Pb₂Cd₃SeTe₄ (space group Cm, monoclinic) / PET-MAD-S 1.6 (machine-learned potential) / lowest zone-center optical phonon frequency (negative if imaginary): 15.99 cm^-1
ordered NbReS₀.₅Te₃.₅ (space group P3m1, trigonal) / rVV10 / N(E) within ~0.4 eV of EF: 0.767 states/eV per atom / maximum local spin moment: 0.299 μB